gaseous CoF(CO)3, name: tricarbonylfluorocobalt by CCSD(T)//ωB97X-D3(BJ) (remark: not checked against measurements; spin-contaminated) -> anion VDE 2.26 eV
gaseous BMe3(SMe2), name: (dimethyl sulfide)trimethylboron by PBE0-D3(BJ)//ωB97X-D3(BJ) (remark: not checked against measurements; the ion is at best metastable) -> VDE of the anion (dissociated into weakly bound fragments) 2.88 eV